DFT results

1. CaTiO₃ (perovskite, 8 f.u. cell, 7 Hf in place of Ti), SQS, no configurational averaging, zero stress, space group: P1̄: GGA-PBEsol (remark: not checked against measurements) lowest optical phonon frequency at q = 0 (40-atom cell, no non-analytic correction) 64 1/cm, highest zone-centre optical phonon frequency in the 40-atom cell without LO-TO splitting 799 1/cm
2. amorphous InZnO_x (In/Zn = 1/1), Zn atom (bonded to 4 O at 1.89 to 2.04 Å) (the higher in coupling of 2 such), melt-quench model no. 1, without defects: HSE06 on r2SCAN geometries (remark: such values missed their lab check; a learned potential made the glass) ⁶⁷Zn NMR quadrupolar coupling parameter C_Q -23.9 MHz
3. the reaction Mo(CH2CHCH2)(Cp)* → Mo(Cp)* + CH2CHCH2* on Mo(110): rev-vdW-DF2 (remark: this method missed its lab check) activation energy (Ea) relative to the adsorbed reactant state 0.58 eV
4. Ti2AlC MAX phase (P63/mmc), r2SCAN structure: r2SCAN + Boltzmann transport with a constant relaxation time (remark: this method missed its lab check on Hall coefficients for a constant mean free path; so anisotropic that a polycrystal's value can lie far from the mean) normal Hall coefficient at 295 K (low field along a, negative for n-type conduction) -6.62 ×10⁻¹⁰ m³/C, low-field ordinary Hall coefficient RH at 295 K for B ∥ c 1.10 ×10⁻¹⁰ m³/C, ordinary Hall coefficient R0 in the weak-field limit at 295 K, averaged over directions (negative for electron-like carriers) -4.04 ×10⁻¹⁰ m³/C
5. alpha-quartz SiO₂ (P3₂21, #154), vacant oxygen site neighboring magnesium substituting for silicon, charge +1, spin 1/2, about C1 symmetry, nucleus: Si with 4 O at 1.59 to 1.67 Å, 1.67 Å from the atom with the most spin: HSE06 hybrid DFT (remark: HSE06, which gave the structure, may spread the hole too far; the isotropic part lacks core polarization) isotropic hyperfine interaction with the ²⁹Si nucleus 32.6 MHz, anisotropic part b of the silicon-29 hyperfine interaction (where A∥ = a + 2b) -0.85 MHz
6. MoP (P6̄m2, #187), free-standing 1.11 nm thick (0001) film, 7 atomic planes, Mo termination on each side, ordered N adsorption on the top surface at 5.5 atoms nm⁻², [11̄00] transport at 300 K: PBEsol on rescaled r2SCAN geometries (remark: not checked against measurements) conductance per unit width in the ballistic limit 7.37 G₀/nm, ballistic Landauer conductance per cross-sectional area G/A 0.517 ×10¹⁵ S/m², ballistic conductance per unit area normalised by its bulk value 0.834, σ/σ_bulk in the constant relaxation time approximation with τ = τ_bulk 0.360, fraction of the adsorbate-free film's ballistic conductance along the same lattice direction 0.742
7. gaseous ZnEt(NEt2), name: (diethylamido)(ethyl)zinc: binary-encounter-Bethe (BEB) theory on Hartree-Fock orbitals with an ωB97M-V threshold (remark: not checked against measurements) σ_ion (total, electron impact, 8 eV) 0.145 Å², σ_ion (total, electron impact, 10 eV) 0.611 Å², σ_ion (total, electron impact, 12 eV) 1.28 Å², σ_ion (total, electron impact, 15 eV) 3.06 Å², σ_ion (total, electron impact, 20 eV) 7.53 Å², σ_ion (total, electron impact, 30 eV) 14.3 Å²
8. InGaZnO4 (R3m) with F on 2.78% of the O sites (1.4×10²¹ cm⁻³), crystal with Ga and Zn in separate layers, periodic array of neutral dopants, site beside 1 Ga and 3 Zn, at the undoped r2SCAN lattice, site symmetry m, no spin-orbit coupling: LAK on r2SCAN geometries (remark: not checked against measurements) computed band gap Eg of the undoped host 1.981 eV